{"formula": "MnThSbN", "sg": "P4/nmm", "xc": "r2SCAN meta-GGA", "formation energy [eV per atom]": -1.26}
{"formula": "ZnMnYbSb2", "sg": "P3m1", "xc": "r2SCAN meta-GGA", "formation energy [eV per atom]": -0.58}
{"formula": "KPb2", "sg": "P63/mmc", "xc": "r2SCAN meta-GGA", "formation energy [eV per atom]": -0.27}
{"formula": "PdAu2Zn2", "sg": "I4/mmm", "case": "no spin", "xc": "r2SCAN meta-GGA", "formation energy [eV per atom]": -0.35}
{"formula": "Ac2Ti3Si2O13", "sg": "Cm", "xc": "r2SCAN meta-GGA", "formation energy [eV per atom]": -3.35}
{"formula": "BaSr2WO6", "sg": "R3", "xc": "PBE0", "formation energy [eV per atom]": -2.79}
{"formula": "Bi3O4I", "sg": "P4/mmm", "xc": "r2SCAN+D4", "formation energy [eV per atom]": -1.26}
{"formula": "BeCa2Li2O4", "sg": "C2/m", "xc": "r2SCAN meta-GGA", "formation energy [eV per atom]": -2.57}
{"formula": "L12 InLa3", "xc": "r2SCAN meta-GGA", "formation energy [eV per atom]": -0.39}
{"formula": "Eu2(SO4)F2", "sg": "C2/c", "xc": "r2SCAN+rVV10", "formation energy [eV per atom]": -3.00}
{"formula": "BeRh2Nb", "sg": "P4/mmm", "xc": "r2SCAN meta-GGA", "formation energy [eV per atom]": -0.56}
{"formula": "cadmium metagermanate ilmenite", "sg": "R-3", "xc": "r2SCANh", "formation energy [eV per atom]": -1.64}